First-principles data

Al2BaS4 (space group Cccm) by r2SCAN, with faces that a learned potential relaxed and DFT didn't => E_f (5 nm NP, from slabs relaxed by MLIP, not DFT) -1.623 eV atom⁻¹